crystal; space group; system; functional; remark; result
tungsten molybdenum silicide (W2MoSi6); C222; (001) face, 19.9-Å-thick slab; PBE; -; "mean nearest-neighbor separation 2.530 Å; film thickness measured between the outermost atomic centers 17.83 Å; min. internuclear distance 2.442 Å"
lead titanium telluride (PbTiTe3); R3m; 2D form, 2L; PBE; -; calculated E_gap 0.00 eV
SnSi2Ge3; I-4m2; (100) surface, 8.2 Å film, hydrogen-capped; HSEsol; -; calculated minimum direct band gap 1.478 eV
LaRu2P2; I4/mmm; neutral P-on-Ru antisite, 25-atom cell, from the pure elements; PET-OMAD-S (machine-learned potential); -; defect formation energy 2.24 eV
O3-sodium ferrite(11-20); -; 6.1-Å-thick slab; r2SCAN; not the ground state; electron affinity 1.80 eV
Li3AlGa2S3Se3; Cm; -; r2SCAN+SOC; doubtful: it includes the strain energy of another functional's geometry; enthalpy of formation -1.05 eV atom⁻¹
intermetallic CoNiAl2(100); P2_1; 9.1-Å-thick slab; PBEsol; -; electron work function 4.62 eV
intermetallic FeNi2; I4/mmm; -; MEAM (force field); without LO-TO splitting; highest Γ-point phonon frequency 281 cm^-1